HfO2(001) (monoclinic, hydroxylated, bridging OH at 7.6 nm⁻²), Mo atom (bonded to 6 F, and to O of the surface) of intact adsorbed MoF6, adsorbed at an areal density of 0.95/nm² by r2SCAN+rVV10 (remark: at best metastable, as a reacted form is lower) → shortest Mo–F bond 1.84 Å, longest Mo–F bond 2.11 Å, adsorbate–surface Mo–O bond length 1.88 Å, vertical distance above the highest heavy atom of the adsorbate-free surface 1.7 Å